Q: What does r2SCAN give for BAs in F$\bar{4}$3m (under equibiaxial tensile strain in the (100) plane, relaxed along the normal)?
A: The separation of the boron–arsenic neighbours most extended by the load when biaxially strained by 10% is 2.182 Å, the separation of the boron–arsenic neighbours most extended by the load when biaxially strained by 12% is 2.204 Å, the separation of the boron–arsenic neighbours most extended by the load when biaxially strained by 14% is 2.225 Å, the separation of the boron–arsenic neighbours most extended by the load when biaxially strained by 16% is 2.246 Å, the separation of the boron–arsenic neighbours most extended by the load when biaxially strained by 18% is 2.266 Å and the separation of the boron–arsenic neighbours most extended by the load when biaxially strained by 20% is 2.287 Å.